Computed values

AlAs (space group F-43m, cubic) (relaxed [100] tensile loading at a fixed hydrostatic pressure of 4 GPa, with the pressurized crystal as the stress and strain reference) was studied in r2SCAN, where its strain enthalpy (at 15% tensile strain) equals 141.9 meV/atom, its strain enthalpy (at 17.5% tensile strain) equals 195.0 meV/atom, its strain enthalpy (at 20% tensile strain) equals 256.3 meV/atom, its strain enthalpy (at 22.5% tensile strain) equals 325.3 meV/atom and its strain enthalpy (at 25% tensile strain) equals 401.5 meV/atom.
Within r2SCAN, CoAl (space group Pm-3m, cubic) (relaxed [100] tensile loading at a fixed hydrostatic pressure of 4 GPa, with the pressurized crystal as the stress and strain reference) (remark: run without spin, though a magnetic state lies lower at the highest stress; past the first instability in r2SCAN) is found to have a strain enthalpy (at 27.5% tensile strain) of 301.5 meV/atom, a strain enthalpy (at 30% tensile strain) of 341.3 meV/atom, a strain enthalpy (at 32.5% tensile strain) of 383.9 meV/atom, a strain enthalpy (at 35% tensile strain) of 430.0 meV/atom, a strain enthalpy (at 37.5% tensile strain) of 479.7 meV/atom and a strain enthalpy (at 40% tensile strain) of 533.1 meV/atom.
Within r2SCAN, BAs (space group F-43m) (under a constant hydrostatic pressure of 4 GPa, in tension along [100], other stresses relaxed, stress and strain counted from the hydrostatic state) is found to have a strain enthalpy (at 30% tensile strain) of 854.4 meV/atom, a strain enthalpy (at 32.5% tensile strain) of 970.3 meV/atom, a strain enthalpy (at 35% tensile strain) of 1085.4 meV/atom and a strain enthalpy (at 37.5% tensile strain) of 1196.9 meV/atom.